Simulation summary

crystal	symmetry	method	frequency ω of the strongest infrared-active mode [cm⁻¹]	IIR of the strongest band [km/mol]	ΣI_IR [km/mol]	highest polar longitudinal optical phonon frequency [cm⁻¹]
magnesium tin oxide (Mg₂Sn₃O₈)	C2/m	r2SCAN	458	1639	7867	712
Sr₅CaAl₂O₈F₂	Fmm2	r2SCAN	756	1473	9876	832
Na₂UTe₂O₁₀	C2/m	r2SCAN	434	1820	9688	896
CaGa4O7	C2/c	r2SCAN	478	903	6799	833
InAsSe	Pnma	r2SCAN+rVV10 and r2SCAN	177	157	408	245
Nb2MoO6	P2/c	r2SCAN+U and PBEsol+U	489	1896	11564	733
BaSrSiS₄	P2₁/m	r2SCAN+rVV10 and r2SCAN	528	560	2486	575
potassium chlorostannate	P2₁/c	r2SCAN+rVV10 and r2SCAN	306	169	1060	334
barium iron uranium oxide (Ba₂FeUO₆)	Fm3̄m	r2SCAN+U and HSE06	498	4587	11371	669